First-principles data

amorphous In-Zn-O with In:Zn = 1:1, O atom (bonded to 3 In and 1 Zn; 4.00 Å from the defect) at an O vacancy (charge +2; the missing O was bonded to 3 In; nearest metals In at 1.9 Å, In at 2.1 Å, In at 2.6 Å, Zn at 2.9 Å and Zn at 3.3 Å) by r²SCAN (remark: not checked against measurements; a learned potential made the glass; without the cell's charged background, about 0.2 eV higher per unit of positive charge; with the core hole its sign may differ) => O 1s XPS binding energy shift (initial-state approximation) referenced to the mean of all O sites in the defect-free film 0.12 eV, O 1s BE shift (initial state only, same atom, defective minus pristine) -0.29 eV